First-principles data

When orthorhombic C₂MoW [Pmm2] is calculated with HISS, the density of states N(E) averaged over approximately EF ± 0.2 eV is 0.112 states/eV per atom. When NiAg7 [Fm-3m] is calculated with LDA, the density of states N(E) averaged over approximately EF ± 0.2 eV is 0.291 states/eV per atom.